First-principles data

amorphous InGaZnO4 (cooled at 3 K/ps), O vacancy (charge +1; the missing O was bonded to 2 In, 1 Ga and 1 Zn; nearest metals Ga at 1.5 Å, Zn at 2.0 Å, In at 2.1 Å, In at 2.6 Å and Zn at 3.3 Å) / DFT-HSE06 (remark: not checked against measurements; a learned potential made the glass) / energy relative to the mean of the two neighbouring charge states (positive if this form is never stable) 0.38 eV